formula, space group, case, experimental value, theory, remark, result
Zn3CdCl8, R-3m, "neutral Cl vacancy (next to 1 Cd and 2 Zn), 24-atom cell", -, r2SCAN+D3(BJ), -, net spin moment of the cell 1.003 μB; largest spin moment on one atom 0.306 μB
(110) Ga1 Ni2 Zn1 surface, "P4/mmm, tetragonal", 8.1 Å slab, -, r2SCAN, -, density of states within about 0.2 eV of the Fermi level 0.507 states/eV per atom
Al1 Au1 Se2, "Pmn21, orthorhombic", "2D slab, 4L", -, PBE+D3(BJ), -, electron affinity 4.3 eV
(10-11) Al1 Ga1 O3 surface, "R-3, rhombohedral", 16.3 Å slab, -, PBE, -, mean distance to the nearest neighbour 1.861 Å; distance between the film's outermost nuclei 16.07 Å; shortest distance between two atoms 1.758 Å
cubic perovskite BaZrO3, -, -, band gap = 5.3 eV (cubic perovskite), HSE06@PBE, -, calculated band gap 5.1 eV
1T-TaS2, P-3m1, -, "a = 3.36, c = 5.9 Å (1T, 298 K, powder X-ray diffraction), density = 7.1 g/cm³ (1s, pycnometry)", r2SCAN+D3(BJ), -, lattice constant a 3.364 Å; lattice constant c 5.916 Å; density 7.020 g/cm³; mean distance to the nearest neighbour 2.465 Å; mean spacing of the layers 5.916 Å
(100) Mo1 Nb1 surface, "Cmmm, orthorhombic", 8.1 Å slab, -, PBE, -, mean distance to the nearest neighbour 2.685 Å; distance between the film's outermost nuclei 6.340 Å; shortest distance between two atoms 2.624 Å
(10-10) wurtzite InN surface, -, 9.3 Å slab, InN (P63mc): electron affinity = 5.7 eV, PBEsol+D3, -, electron affinity 4.7 eV
BaHCl, P4/nmm, "(100) surface, 10.9 Å film", -, PBE, -, calculated smallest direct gap 3.383 eV
Hf2ZrC3, P-3m1, -, -, PBEsol, -, volume 12 Å³/atom
(010) C1 N2 Nb2 Ta1 surface, "Imm2, orthorhombic", 6.6 Å slab, -, PET-MAD-S 1.6 (machine-learned potential), -, surface energy 1.4 J/m2
(11-20) ordered AlP0.6As0.4 surface, "R3m, rhombohedral", 5.9 Å slab, -, LDA, doubtful: it includes the strain energy of another functional's geometry, surface energy 1.1 J/m2
(100) Ca1 Co1 Fe1 P2 surface, "I-4m2, tetragonal", 3.8 Å slab, -, PBE+D2, doubtful, density of states within about 0.2 eV of the Fermi level 0.948 states/eV per atom
CoNi3B2, Fmm2, "(110) surface, 3.6 Å film", -, PBE, -, mean distance to the nearest neighbour 1.944 Å; distance between the film's outermost nuclei 2.604 Å; shortest distance between two atoms 1.849 Å
ordered Mg0.5Cd0.25Zn0.25O, "P4/mmm, tetragonal", "neutral Mg vacancy defect, 32 atoms per supercell, pure elements as reference", -, PBE+D3(BJ), -, formation energy 5.9 eV
RuPd2NiGe2, P-4m2, -, -, PBE, -, volume 15 Å³/atom
Hf1 S4 Sn1, "Pc, monoclinic", -, -, MACE-MPA-0 (machine-learned potential), -, lowest optical phonon at the zone centre (negative if imaginary) 56.81 cm⁻¹
IrNiSi2, Pmc21, -, -, PBE, -, formation energy -0.6 eV/atom
ordered NiGaS2Br1.5Cl0.5, -, 2D slab, -, PET-OMat-S (machine-learned potential), -, energy of mixing from NiGaS2Br2 and NiGaS2Cl2 as such sheets 4.668 meV/atom
Br2 Ge1 I2 Pb1, "P2/m, monoclinic", -, -, rVV10, without LO-TO splitting, highest zone-center phonon 150 cm-1
wurtzite BP, P63mc, "(10-10) surface, 11.1 Å film", -, LDA, -, ionization potential 5.2 eV
Ge1 N2 O1 Si1, "Cc, monoclinic", "substitutional H impurity at the O site, 1-in-6 replacement", -, HSE06@PBE, -, calculated widest gap near the Fermi level 2.311 eV; calculated gap between filled and empty levels 1.423 eV; net spin moment of the cell 1 μB; largest spin moment on one atom 0.188 μB
(110) B1 Mo1 surface, "I41/amd, tetragonal", 4.4 Å slab, -, PBEsol, -, surface energy 3.1 J/m2
(100) Fe2 Ru1 surface, "Fmmm, orthorhombic", 5.7 Å slab, -, PBEsol, -, work function 3.9 eV